{"compound": "alpha-Al2O3", "space_group": "R-3c", "system": "N on O's site next to Zn on Al's site, charge 0, spin 1, about C1 symmetry, nucleus: O with 4 Al at 1.85 to 2.03 Å, 2.7 Å from the atom with the most spin", "method": "PBEsol on HSE06 geometries", "isotropic ¹⁷O hyperfine coupling a [MHz]": -4.45, "axial ¹⁷O hyperfine coupling b (A∥ = a + 2b) [MHz]": -4.45, "quadrupole coupling eQVzz/h of ¹⁷O [MHz]": 2.06, "net spin on the atom (in its Voronoi cell) [electrons]": 0.051}